First-principles data

r²SCAN+U run on RbCr3F9 in P6/mmm finished: unsigned quadrupole coupling constant (QCC) of Cr = 18.1 MHz, highest NQR transition frequency for Cr = 9.18 MHz
r2SCAN run on Y5PdGa2 in Pbam finished: unsigned quadrupole coupling constant (QCC) of Ga = 25.6 MHz, highest NQR transition frequency for Ga = 12.9 MHz
r²SCAN+rVV10 run on K2AuAlCl6 in C2 finished: unsigned quadrupole coupling constant (QCC) of Al = 1.09 MHz, highest NQR transition frequency for Al = 0.305 MHz
r2SCAN run on eta-Mo3Fe3N finished: unsigned quadrupole coupling constant (QCC) of N = 0.070 MHz, highest NQR transition frequency for N = 0.053 MHz
r²SCAN+U+rVV10 run on Rb2LiMnBr5 in Cmc21 finished: unsigned quadrupole coupling constant (QCC) of Mn = 28.3 MHz, highest NQR transition frequency for Mn = 8.03 MHz
r²SCAN+rVV10 run on C10H14CoN8O2 in C2/m finished: unsigned quadrupole coupling constant (QCC) of O = 7.38 MHz, highest NQR transition frequency for O = 2.08 MHz
r²SCAN+rVV10 run on TlBiMgBr6 in P-31c finished: unsigned quadrupole coupling constant (QCC) of Br = 133 MHz, highest NQR transition frequency for Br = 75.4 MHz
r2SCAN run on Ba2Pt4Ga3Sb in P-4m2 finished: unsigned quadrupole coupling constant (QCC) of Sb = 165 MHz, highest NQR transition frequency for Sb = 49.4 MHz
r²SCAN+U run on NaAlNpO5 in C2/c finished: unsigned quadrupole coupling constant (QCC) of Al = 2.50 MHz, highest NQR transition frequency for Al = 0.663 MHz
r2SCAN run on Ca2ZnF8 in P-1 finished: unsigned quadrupole coupling constant (QCC) of Zn = 16.0 MHz, highest NQR transition frequency for Zn = 4.33 MHz
r2SCAN run on Ba2AuIn in P4/mmm finished: unsigned quadrupole coupling constant (QCC) of In = 246 MHz, highest NQR transition frequency for In = 41.0 MHz
r²SCAN+rVV10 run on KGdThTe6 in Amm2 finished: unsigned quadrupole coupling constant (QCC) of Gd = 50.0 MHz, highest NQR transition frequency for Gd = 26.5 MHz, Vzz(Th) = 4.91 ×10²¹ V/m², asymmetry parameter η of the Th EFG tensor = 0.22, unsigned quadrupole coupling constant (QCC) of Th = 370 MHz, highest NQR transition frequency for Th = 110 MHz
r²SCAN+U run on BaNi2F8 in C2 finished: unsigned quadrupole coupling constant (QCC) of Ni = 24.8 MHz, highest NQR transition frequency for Ni = 12.6 MHz
r²SCAN+rVV10 run on C20H24Mo2N2O8 in P-1 finished: unsigned quadrupole coupling constant (QCC) of Mo = 3.34 MHz, highest NQR transition frequency for Mo = 0.981 MHz
r2SCAN run on ScRuPdAl in Pmmm finished: unsigned quadrupole coupling constant (QCC) of Ru = 84.4 MHz, highest NQR transition frequency for Ru = 25.0 MHz, Vzz(Pd) = 6.62 ×10²¹ V/m², asymmetry parameter η of the Pd EFG tensor = 0.88, unsigned quadrupole coupling constant (QCC) of Pd = 106 MHz, highest NQR transition frequency for Pd = 28.5 MHz
r2SCAN run on La2Co2In in Cmmm finished: unsigned quadrupole coupling constant (QCC) of Co = 22.5 MHz, highest NQR transition frequency for Co = 4.74 MHz, Vzz(In) = -5.75 ×10²¹ V/m², asymmetry parameter η of the In EFG tensor = 0.52, unsigned quadrupole coupling constant (QCC) of In = 107 MHz, highest NQR transition frequency for In = 17.5 MHz
r2SCAN run on Na2BaV2O7 in R32 finished: unsigned quadrupole coupling constant (QCC) of Ba = 38.1 MHz, highest NQR transition frequency for Ba = 19.1 MHz, Vzz(V) = 3.03 ×10²¹ V/m², asymmetry parameter η of the V EFG tensor = 0.00, unsigned quadrupole coupling constant (QCC) of V = 3.81 MHz, highest NQR transition frequency for V = 0.817 MHz
r2SCAN run on La2RuAg in P2/m finished: unsigned quadrupole coupling constant (QCC) of Ru = 121 MHz, highest NQR transition frequency for Ru = 36.0 MHz, Vzz(Ag) = 2.31 ×10²¹ V/m², asymmetry parameter η of the Ag EFG tensor = 0.09
r²SCAN+U run on BaSrMn2O5 in P4/mmm finished: unsigned quadrupole coupling constant (QCC) of Sr = 59.6 MHz, highest NQR transition frequency for Sr = 9.93 MHz, Vzz(Mn) = -4.78 ×10²¹ V/m², asymmetry parameter η of the Mn EFG tensor = 0.00, unsigned quadrupole coupling constant (QCC) of Mn = 38.2 MHz, highest NQR transition frequency for Mn = 11.5 MHz
r2SCAN run on Sr2PdCu4Sb3 in P-4m2 finished: unsigned quadrupole coupling constant (QCC) of Pd = 117 MHz, highest NQR transition frequency for Pd = 35.2 MHz
r2SCAN run on SrRuZn2Ga in P4/mmm finished: unsigned quadrupole coupling constant (QCC) of Zn = 34.8 MHz, highest NQR transition frequency for Zn = 10.4 MHz, Vzz(Ga) = -18.0 ×10²¹ V/m², asymmetry parameter η of the Ga EFG tensor = 0.00, unsigned quadrupole coupling constant (QCC) of Ga = 74.3 MHz, highest NQR transition frequency for Ga = 37.2 MHz
r2SCAN run on NbV2In in P4/mmm finished: unsigned quadrupole coupling constant (QCC) of V = 2.77 MHz, highest NQR transition frequency for V = 0.594 MHz, Vzz(In) = -9.88 ×10²¹ V/m², asymmetry parameter η of the In EFG tensor = 0.00, unsigned quadrupole coupling constant (QCC) of In = 184 MHz, highest NQR transition frequency for In = 30.7 MHz
r²SCAN+rVV10 run on Fr2MoO2S2 in C2/c finished: unsigned quadrupole coupling constant (QCC) of S = 5.40 MHz, highest NQR transition frequency for S = 2.98 MHz
r2SCAN run on SrCuGaAl in R3m finished: unsigned quadrupole coupling constant (QCC) of Cu = 11.1 MHz, highest NQR transition frequency for Cu = 5.56 MHz, Vzz(Ga) = 2.13 ×10²¹ V/m², asymmetry parameter η of the Ga EFG tensor = 0.00, unsigned quadrupole coupling constant (QCC) of Ga = 8.82 MHz, highest NQR transition frequency for Ga = 4.41 MHz